First-principles data

| Compound | Case | Functional | Remark | Quadrupole coupling C_Q of ¹⁷O [MHz] | Field-gradient asymmetry η |
|---|---|---|---|---|---|
| InGaZnO4 (amorphous) | O atom (bonded to 2 In, 1 Ga and 1 Zn; 2.53 Å from the defect) at an O vacancy (charge 0; the missing O was bonded to 3 In and 1 Zn; nearest metals Zn at 1.6 Å, In at 1.6 Å, In at 2.3 Å, In at 2.5 Å and Ga at 3.6 Å) | r2SCAN meta-GGA | such values missed their lab check; a learned potential made the glass | 2.81 | 0.41 |